First-principles data

InS3Si in P-31m by r²SCAN (remark: the crystal is unstable) → S release energy relative to solid S 1.11 eV per S atom
P2S6Sn in R3 by r2SCAN+rVV10 → S release energy relative to solid S 0.40 eV per S atom, first-step mass loss due to S release 25.8 %
AgGaS4Zn2 in I-42m by r²SCAN (remark: the crystal is unstable) → S release energy relative to solid S 0.64 eV per S atom